Calculated properties

## AgCu9 in C2/m, (100) surface, 16.2 Å film
r2SCAN+D4 results
density of states N(E) averaged over approximately E_F ± 0.2 eV: 0.254 states/eV per atom

## V3Cr2Ru (1 1 0) in P4/mmm, 4.1 Å film
hybrid DFT (HSE06) results
density of states N(E) averaged over approximately E_F ± 0.2 eV: 0.939 states/eV per atom

## Pt2Au in P-3m1
DFT (r2SCAN) results
density of states N(E) averaged over approximately E_F ± 0.2 eV: 1.112 states/eV per atom
mean magnitude of the group velocity on the Fermi surface: 4.370 10⁵ m/s

## CaAu2In2 (1 0 0) in I4/mmm, 4.3 Å film
r2SCAN+D3(BJ)-ATM results
density of states N(E) averaged over approximately E_F ± 0.2 eV: 0.552 states/eV per atom